First-principles data

In the lab, N2 (face-centred cubic, Pa-3) shows a density of 1.026 g/cm³ (single crystal). Calculations on N [P42/mnm] with rev-vdW-DF2 yield a density of 1.06 g/cm³ and an energy above competing phases of -47 meV/atom.

Calculations on BaSr2Au2 [P21/m] with r²SCAN yield a density of 6.48 g/cm³, an energy above competing phases of 27 meV/atom, a cohesive energy of 3.15 eV/atom and a states at Fermi level of 0.64 per eV per atom.

With r²SCAN, we obtain for AsNV3 [Cmcm, no. 63] a density of 6.62 g/cm³, an energy above competing phases of 61 meV/atom, a cohesive energy of 5.19 eV/atom and a states at Fermi level of 0.60 per eV per atom.

With r2SCAN+rVV10, we obtain for Ag2TiTeO6 [R3] a density of 6.24 g/cm³, an energy above competing phases of 2 meV/atom and a cohesive energy of 4.60 eV/atom.